Computed values

gaseous NiF⁺, triplet, cation of: nickel monofluoride; ωB97X-D3(BJ); Hirshfeld charge on Ni: 1.14 e; Hirshfeld charge on F: -0.14 e; Hirshfeld atomic spin population of nickel: 1.70; Hirshfeld atomic spin population of fluorine: 0.30
gaseous Ni(CO)2(NH3), name: amminedicarbonylnickel; ωB97X-D3(BJ); Hirshfeld charge on Ni: -0.05 e; stockholder (Hirshfeld) charge on each carbon monoxide ligand: -0.10 e; partial charge carried by the NH₃ ligand in the Hirshfeld scheme: 0.26 e
gaseous Ni(OH)(acac)⁻, doublet, anion of: (acetylacetonato)(hydroxo)nickel; ωB97X-D3(BJ); Hirshfeld charge on Ni: -0.02 e; Hirshfeld charge on the OH ligand: -0.45 e; net Hirshfeld charge on the acetylacetonato ligand: -0.53 e; Hirshfeld atomic spin population of nickel: 0.93; spin population (Hirshfeld) of the hydroxido ligand: 0.04; Hirshfeld spin population on the acetylacetonato ligand: 0.02
gaseous NiI2, name: nickel diiodide; ωB97X-D3(BJ); Hirshfeld charge on Ni: 0.27 e; partial charge per I atom (Hirshfeld): -0.13 e; Hirshfeld atomic spin population of nickel: 1.59; spin population (Hirshfeld) of each iodine atom: 0.21
gaseous Ni(MeCp)⁺, triplet, cation of: (methylcyclopentadienyl)nickel; ωB97X-D3(BJ) (remark: a ground state's spin is unsure); Hirshfeld charge on Ni: 0.57 e; Hirshfeld charge on the MeCp ligand: 0.42 e; Hirshfeld atomic spin population of nickel: 1.35; methylcyclopentadienyl Hirshfeld spin population: 0.65
gaseous Ni(OH)(Me-amd)⁺, quartet, cation of: (N,N'-dimethylacetamidinato)(hydroxo)nickel; ωB97X-D3(BJ) (remark: a ground state's spin is unsure); Hirshfeld charge on Ni: 0.47 e; Hirshfeld charge on the OH ligand: -0.14 e; Hirshfeld charge on the N,N'-dimethylacetamidinato ligand: 0.67 e; Hirshfeld atomic spin population of nickel: 1.61; spin population (Hirshfeld) of the hydroxido ligand: 0.31; Hirshfeld spin population on the N,N'-dimethylacetamidinato ligand: 1.07
gaseous Ni(NH2), name: amidonickel; ωB97X-D3(BJ); Hirshfeld charge on Ni: 0.21 e; amido ligand charge (Hirshfeld): -0.21 e; Hirshfeld atomic spin population of nickel: 0.87; Hirshfeld spin population on the NH2 ligand: 0.13
gaseous Ni(OH)⁺, triplet, cation of: hydroxonickel; ωB97X-D3(BJ); Hirshfeld charge on Ni: 0.97 e; Hirshfeld charge on the OH ligand: 0.03 e; Hirshfeld atomic spin population of nickel: 1.53; spin population (Hirshfeld) of the hydroxido ligand: 0.47
gaseous NiO2⁺, doublet, cation of: nickel dioxide; ωB97X-D3(BJ); Hirshfeld charge on Ni: 0.71 e; least positive Hirshfeld charge at a single O center: 0.08 e; most positive Hirshfeld charge on a single O atom: 0.21 e; Hirshfeld atomic spin population of nickel: 1.20; lowest Hirshfeld spin population (N_α − N_β) on one O atom: -1.7; highest Hirshfeld-partitioned spin population at a single O center: 1.5
gaseous NiH2⁺, doublet, rearranged, cation of: nickel dihydride; ωB97X-D3(BJ); Hirshfeld charge on Ni: 0.78 e; partial charge per H atom (Hirshfeld): 0.11 e; Hirshfeld atomic spin population of nickel: 0.98; spin population (Hirshfeld) of each hydrogen atom: 0.01
gaseous Ni(CO), name: carbonylnickel; ωB97X-D3(BJ); Hirshfeld charge on Ni: 0.09 e; q_Hirshfeld(CO): -0.09 e
gaseous NiMe, name: methylnickel; ωB97X-D3(BJ); Hirshfeld charge on Ni: 0.18 e; methyl ligand charge (Hirshfeld): -0.18 e; Hirshfeld atomic spin population of nickel: 1.01; Hirshfeld spin population on the methyl ligand: -0.01
gaseous NiCl2⁻, doublet, anion of: nickel dichloride; ωB97X-D3(BJ); Hirshfeld charge on Ni: -0.08 e; partial charge per Cl atom (Hirshfeld): -0.46 e; Hirshfeld atomic spin population of nickel: 0.94; spin population (Hirshfeld) of each chlorine atom: 0.03